First-principles data

B20 RhSi (space group P213, no. 198) by DFT (PBEsol) -> modulus of rigidity 95 GPa, Young's modulus of elasticity 253 GPa
BaAl2Sb2O7 (space group R32, no. 155) by r2SCAN+rVV10 -> modulus of rigidity 25 GPa, Young's modulus of elasticity 66 GPa
GaCrO3 (space group C2/c, no. 15) by r2SCAN+U -> modulus of rigidity 81 GPa, Young's modulus of elasticity 213 GPa
Mn3PaO6 (space group P1) by r2SCAN meta-GGA -> modulus of rigidity 43 GPa, Young's modulus of elasticity 116 GPa
Mn4Co5Ga (space group R-3m, no. 166) by r2SCAN meta-GGA -> modulus of rigidity 98 GPa, Young's modulus of elasticity 248 GPa
LaMgBi2 (space group P4/nmm, no. 129) by DFT (PBEsol) -> modulus of rigidity 25 GPa, Young's modulus of elasticity 64 GPa
LaNi2Al3 (space group Cmcm) by r2SCAN meta-GGA -> modulus of rigidity 62 GPa, Young's modulus of elasticity 155 GPa
Fe14CoSi (space group Cmmm, no. 65) by r2SCAN meta-GGA -> modulus of rigidity 76 GPa, Young's modulus of elasticity 199 GPa
K2Sn2O3 (space group I213, no. 199) by r2SCAN+rVV10 -> modulus of rigidity 21 GPa, Young's modulus of elasticity 50 GPa
Ta2CrB2 (space group P4/mbm, no. 127) by r2SCAN meta-GGA -> modulus of rigidity 223 GPa, Young's modulus of elasticity 535 GPa
TaNb3In2C2 (space group P3m1, no. 156) by r2SCAN meta-GGA -> modulus of rigidity 106 GPa, Young's modulus of elasticity 264 GPa
Cu2HgIn2S5 (space group C2, no. 5) by r2SCAN meta-GGA -> modulus of rigidity 24 GPa, Young's modulus of elasticity 65 GPa